DFT results

Formula	Symmetry	System	Functional	Remark	A_iso(¹³⁹La) [MHz]	Anisotropic ¹³⁹La hyperfine coupling constant b (A∥ = a + 2b) [MHz]
hexagonal La2O3	P-3m1	Hf on La's site next to a vacancy of La, charge -1, spin 1/2, about C1 symmetry, nucleus: La with 8 O at 2.38 to 2.89 Å, 2.79 Å from the atom with the most spin	r2SCAN on HSE06 geometries	this charge is never the stable one; not fully relaxed; the isotropic part lacks core polarization	-19.2	-1.29